When the point defect V_N in C10H16N2O7 [P1, no. 1] is calculated with HSE06, the E(+/0) - E_VBM is 0.81 eV, the E_CBM - E(+/0) is 3.33 eV, the E(0/-) - E_VBM is 2.68 eV and the E_CBM - E(0/-) is 1.46 eV. We ran HSE06 on the point defect Sr_i in SrCa8As6 [R-3, no. 148] (remark: further charges may be stable) and found that its E(2+/+) - E_VBM is 1.81 eV, its E_CBM - E(2+/+) is 0.24 eV, its E(+/0) - E_VBM is 1.99 eV and its E_CBM - E(+/0) is 0.06 eV.